Calculated properties

Compound	Case	Method	Remark	Result
amorphous SiO2 with 4.1 OH per nm²	reaction O-[C5H13O2Si]* + Hf(NEtMe)4 → O-Hf(NEtMe)3* + [C5H13O2Si]NEtMe (Hf(NEtMe)4 = tetrakis(ethylmethylamido)hafnium) at a full inhibitor layer of trimethoxy(propyl)silane (bound by Si(nPr)(OMe)3 + H* → SiC5H13O2* + CH4O; 2.8 per nm²), 1.45 nm² cell, gas at 10 Pa	transition-state theory on r²SCAN+rVV10	not checked against measurements; a higher saddle may lie on the way; one patch of a glass that a learned potential made; the slab has a lower form; with estimated vibrations	log10 of the prefactor of the reaction from the adsorbed state in s⁻¹ (250 °C) 8.7
Ru(0001), with a quarter layer of O in hcp hollows (2×2)	reaction MoOCl4 → MoCl4* + O*, 1.01 nm² cell, gas at 10 Pa	transition-state theory on r²SCAN+rVV10	this method missed its lab check on sticking probabilities; a higher saddle may lie on the way; with estimated vibrations	log10 of the prefactor of the reaction from the adsorbed state in s⁻¹ (250 °C) 13.9; log10 of the rate constant of the reaction from the adsorbed state in s⁻¹ (250 °C) 7.0
a-HfO2 (6.7 OH/nm²)	reaction OH* + BuSH → SBu* + H2O (BuSH = butanethiol), in-plane cell area 1.19 nm², pressure of the gas 10 Pa	transition-state theory on r²SCAN+rVV10	this method missed its lab check on sticking probabilities; a lower path may exist; one patch of a glass that a learned potential made; with estimated vibrations	log10 of the prefactor of the reaction from the adsorbed state in s⁻¹ (250 °C) 12.7; log10 of the rate constant of the reaction from the adsorbed state in s⁻¹ (250 °C) 8.9
bare W(110)	reaction [C4H7O]* + Hf(NEtMe)4 → NEtMe* + [C4H7O]Hf(NEtMe)3* (Hf(NEtMe)4 = tetrakis(ethylmethylamido)hafnium) at a full inhibitor layer of butanal (bound by butanal → C4H7O* + ½ H2; 4.0 per nm²), less one molecule per cell,, 1.48 nm² cell, gas at 10 Pa	transition-state theory on r²SCAN+rVV10	not checked against measurements; from a constrained structure, not a true saddle; with estimated vibrations	log10 of the prefactor of the reaction from the adsorbed state in s⁻¹ (250 °C) 9.4; log10 of the rate constant of the reaction from the adsorbed state in s⁻¹ (250 °C) -11.5